First-principles data

| crystal | space group | functional | result |
|---|---|---|---|
| Ba3Lu2O6 | Cmce | r²SCAN | high-frequency dielectric constant ε_∞ (r2SCAN) 3.92 |
| Mg2Ge3O8 | C2/m | strained cells' levels (r2SCAN, without spin-orbit coupling) | deformation potential constant E_1 for electrons 8.1 eV |
| MnYGe | Pnma | r2SCAN+rVV10 | transport spin polarisation P_t 0.00 %; √⟨v_F²⟩ 1.38 10⁵ m/s; smallest principal value of the plasma frequency tensor 0.91 eV; ρ_0λ 53.5 10⁻¹⁶ Ω m²; resistivity–mean free path product along the most favorable axis 36.0 10⁻¹⁶ Ω m²; highest ρλ among the transport axes 83.8 10⁻¹⁶ Ω m² |
| Nb3B2 | P-3m1 | r2SCAN+rVV10 | net spin moment 0.0 Bohr magnetons per atom |